DFT results

r2SCAN meta-GGA run on Pd2HoGe(211) surface (space group Pnma, no. 62) finished: work function = 4.1 eV
r2SCAN meta-GGA run on Co2FeHf(102) surface (space group P4/mmm, no. 123) finished: work function = 4.4 eV
r2SCAN meta-GGA run on Sn2GaY(151) surface (space group Cmcm, no. 63) finished: work function = 4.1 eV
DFT (PBEsol) run on SrBa4Ge3(001) surface (space group I4/mcm, no. 140) finished: work function = 3.1 eV
r²SCAN+rVV10 run on BaSb3(201) surface (space group C2/m, no. 12) finished: work function = 3.9 eV
r²SCAN+rVV10 run on Au3Cu2K(10-10) surface (space group P6/mmm, no. 191) finished: work function = 3.3 eV
r2SCAN meta-GGA run on IrNiLa(011) surface (space group Imma, no. 74), NSP calculation finished: work function = 2.9 eV
DFT (PBEsol) run on Al2Ga4Ir2Co3(01-12) surface (space group P-3m1, no. 164), NSP calculation finished: work function = 4.7 eV
r2SCAN meta-GGA run on MgMnGa2 (space group P4/mmm), (102) surface finished: work function = 4.1 eV
r2SCAN meta-GGA run on Hf2C(01-11) surface (space group P-3m1, no. 164) finished: work function = 3.9 eV
r2SCAN meta-GGA run on CaSmSi2 (space group Pmmn), (001) surface finished: work function = 2.0 eV
DFT (PBEsol) run on Al2Cu2CaLi(201) surface (space group Cmmm, no. 65) finished: work function = 3.7 eV
r2SCAN meta-GGA run on Ru5WSc2B2(311) surface (space group P4/mbm, no. 127) finished: work function = 4.3 eV
r2SCAN meta-GGA run on W5Sc2B7(151) surface (space group Cmcm, no. 63) finished: work function = 4.4 eV
r2SCAN meta-GGA run on Sc2HfN3 (space group Immm), (130) surface finished: work function = 2.0 eV
r2SCAN meta-GGA run on Pd2Ta3Hg6S6(0001) surface (space group P321, no. 150) finished: work function = 4.5 eV
r2SCAN meta-GGA run on MnAs (space group Fm-3m), (100) surface finished: work function = 4.7 eV
r2SCAN meta-GGA run on PtIrMo2(001) surface (space group Pmma, no. 51) finished: work function = 5.1 eV
r2SCAN meta-GGA run on Ti2C (space group I41/amd), (101) surface finished: work function = 2.8 eV
r2SCAN meta-GGA run on Zn4Mg2La(211) surface (space group I4/mmm, no. 139) finished: work function = 3.7 eV
r2SCAN meta-GGA run on ScPt5Si (space group P4/mmm), (001) surface finished: work function = 5.1 eV
r2SCAN meta-GGA run on Mo3Al2C (space group P4132), (211) surface finished: work function = 4.1 eV
r2SCAN meta-GGA run on OsRuTi2(211) surface (space group Fm-3m, no. 225) finished: work function = 3.7 eV
r2SCAN meta-GGA run on TiNbN2 (space group C2/m), (201) surface finished: work function = 2.8 eV